r²SCAN gives pyrite-type FeSe<sub>2</sub> a shear modulus of 108 GPa and a Young's modulus of 251 GPa.

r2SCAN+rVV10 predicts that KCoTeCl in P4/nmm, tetragonal has a volume of 29 Å³/atom.

r2SCAN+U gives Sr3Cr2O5 in Immm a formation energy of -2.6 eV/atom.

r2SCAN+U predicts that LiCoAlF<sub>6</sub> in P4<sub>2</sub>nm, tetragonal (remark: the magnetic order is undecided) has a largest atomic moment of 2.65 μB, a magnetisation of 0.38 T and a lead of parallel spins over the best other order of 0.0 meV per magnetic atom.

r2SCAN+U predicts that LiFe<sub>2</sub>AsO<sub>6</sub> in R3, rhombohedral has a formation energy of -1.7 eV/atom.

r²SCAN predicts that Mn<sub>2</sub>Ni<sub>2</sub>GeAs in P-6m2, hexagonal has a volume of 13 Å³/atom.

r²SCAN predicts that kesterite-type Cu2GeS4Zn has a formation energy of -0.6 eV/atom.

r2SCAN+rVV10 predicts that Cd2PtS4 in Cmmm has a density of 6.02 g/cm³, an energy above competing phases of 62 meV/atom and a cohesive energy of 3.59 eV/atom.

HSE06 predicts that BaCaMo2O8 in P2/c has a calculated band gap of 5.2 eV.

r2SCAN+rVV10 gives Sb in P-3m1, trigonal a density of 5.90 g/cm³, a cohesive energy of 2.74 eV/atom and a states at Fermi level of 0.173 per eV per atom. Measurements on Sb (R-3m) find a cohesive energy of 264.4 kJ/mol. Measurements on Sb (α (rhombohedral), R-3m) find a density of 6.697 g/cm³ (299 K).

r2SCAN+U gives InVF<sub>3</sub> in Pm-3m, cubic a magnetic moment of 0.0 μB/atom.

r2SCAN+U gives ZnNi2WO6 in R3 a volume of 11 Å³/atom.

HSE06 gives GaI in Pnma, orthorhombic a calculated least direct gap of 2.05 eV.

r²SCAN gives SrBe<sub>2</sub>CrN<sub>4</sub> in P31c, trigonal a volume of 12 Å³/atom.

GGA-PBE predicts that GdPt8 in R-3m has a bulk modulus of 185 GPa.

r2SCANh gives BaAg<sub>2</sub>O<sub>2</sub> in I4<sub>1</sub>/amd, tetragonal a calculated band gap of 2.9 eV.